Calculated properties

Q: What does r2SCAN meta-GGA give for Fe3Al2Si3 [P-1] (at 300 K)?
A: The κph is 11 W/(m·K), the phonon thermal conductivity of the isotopically pure crystal is 11 W/(m·K), the phonon thermal conductivity for a grain size of 100 nm is 7.2 W/(m·K), the lattice heat diffusivity is 4.0 mm²/s, the isochoric volumetric heat capacity is 2.85 MJ/(m³ K) and the heat-capacity-weighted mean anharmonic linewidth relative to frequency (%) is 0.76.

Task: estimate the r²SCAN+rVV10 result for GdPdBi [F-43m] (300 K).
Answer: κph 6.7 W/(m·K), phonon thermal conductivity of the isotopically pure crystal 6.8 W/(m·K), phonon thermal conductivity for a grain size of 100 nm 4.3 W/(m·K), lattice heat diffusivity 4.1 mm²/s, isochoric volumetric heat capacity 1.62 MJ/(m³ K) and heat-capacity-weighted mean anharmonic linewidth relative to frequency (%) 0.78

Task: estimate the r²SCAN+U result for CoGaCrO4 [P4_122] (300 K).
Answer: κL along a 25 W/(m·K), phonon thermal conductivity along b 25 W/(m·K) and phonon thermal conductivity parallel to c 27 W/(m·K)

Q: What does r2SCAN meta-GGA give for Gd2Si2O7 (gadolinium pyrosilicate) [C2/m] (300 K)?
A: The κL along a is 8.3 W/(m·K), the phonon thermal conductivity along b is 4.3 W/(m·K) and the phonon thermal conductivity parallel to c is 6.1 W/(m·K).

Task: estimate the r²SCAN+U+rVV10 result for MnCr2O8 [P-3] (at 600 K).
Answer: κL along a 3.6 W/(m·K) and phonon thermal conductivity along b 3.6 W/(m·K)

Task: estimate the r2SCAN meta-GGA result for FeAs4 [C2/m] (600 K).
Answer: κph 12 W/(m·K), phonon thermal conductivity of the isotopically pure crystal 12 W/(m·K), phonon thermal conductivity for a grain size of 100 nm 7.8 W/(m·K), lattice heat diffusivity 5.2 mm²/s, isochoric volumetric heat capacity 2.24 MJ/(m³ K) and heat-capacity-weighted mean anharmonic linewidth relative to frequency (%) 0.74

Q: What does r²SCAN+rVV10 give for NaTlAc2Te4 [P2/m] (300 K)?
A: The κL along a is 0.97 W/(m·K), the phonon thermal conductivity along b is 1.2 W/(m·K) and the phonon thermal conductivity parallel to c is 0.72 W/(m·K).

Q: What does r²SCAN+U give for Sr6InCr(BO3)6 [R-3] (at 300 K)?
A: The κL along a is 2.6 W/(m·K), the phonon thermal conductivity along b is 2.6 W/(m·K) and the phonon thermal conductivity parallel to c is 3.1 W/(m·K).

Q: What does r2SCAN meta-GGA give for Li2CdSiS4 [Pmn21] (at 300 K)?
A: The κph is 5.1 W/(m·K), the phonon thermal conductivity of the isotopically pure crystal is 5.2 W/(m·K), the phonon thermal conductivity for a grain size of 100 nm is 2.3 W/(m·K), the lattice heat diffusivity is 3.0 mm²/s, the isochoric volumetric heat capacity is 1.70 MJ/(m³ K) and the heat-capacity-weighted mean anharmonic linewidth relative to frequency (%) is 1.5.

Task: estimate the r2SCAN meta-GGA result for Ba2HfTiO6 [P4mm] (600 K).
Answer: κL along a 3.5 W/(m·K), phonon thermal conductivity along b 3.5 W/(m·K) and phonon thermal conductivity parallel to c 3.3 W/(m·K)

Q: What does r²SCAN+U give for Ta2VO6 [P4_2/mnm] (600 K)?
A: The κL along a is 4.6 W/(m·K), the phonon thermal conductivity along b is 4.6 W/(m·K) and the phonon thermal conductivity parallel to c is 4.0 W/(m·K).

Task: estimate the r2SCAN meta-GGA result for SnP2N4 [Cmm2] (300 K).
Answer: κL along a 13 W/(m·K), phonon thermal conductivity along b 12 W/(m·K) and phonon thermal conductivity parallel to c 14 W/(m·K)